| compound | symmetry | case | method | remark | result |
|---|---|---|---|---|---|
| CrFe2 | P-3m1 | (02-21)-oriented surface | DFT (r2SCAN) | - | work function 4.03 eV |
| CFSc2 | I4_1/amd | - | DFT (r2SCAN) | - | modulus of rigidity 90 GPa; Young's modulus E 215 GPa |
| Al18GeMgMo9Zn7 | P1 | (100)-oriented surface | the study of adsorption in HSE06+D4 (starting from r²SCAN's structures) | on one of two sides that nearly tie | energy of adsorption of hydrogen from D4-corrected HSE06 -0.78 eV; HSE06-D4 adsorption energy of H relative to that of N 0.57 eV |
| Cs2F4O8W3 | C2 | (001)-oriented surface | r²SCAN+rVV10 | - | valence band maximum below the vacuum level 6.77 eV |